DFT results

| Crystal | Symmetry | Functional | ε′(633 nm) | ε$_2$ at 633 nm |
|---|---|---|---|---|
| intermetallic Ni$_3$Ga$_4$ | #230 | r²SCAN | -2.5 | 13 |
| LaIn7 | Fm-3m | r²SCAN | -29 | 22 |
| HfVRu2 | Fm-3m | r²SCAN | 14 | 37 |
| Cu$_2$AuSiS$_4$ | #121 | r²SCAN | 4.6 | 0.63 |